Calculated properties

Within r²SCAN+U, Ca4NiO5 (C2/m) (remark: the magnetic order is undecided) is found to have a largest atomic moment of 1.72 μB, a magnetisation of 0.18 T and a lead of parallel spins over the best other order of 0.0 meV per magnetic atom.
trigonal Ca$_2$Ge$_2$ICl$_5$ (P$\bar{3}$m1) was studied in hybrid DFT (HSE06), where its calculated band gap equals 0.6 eV.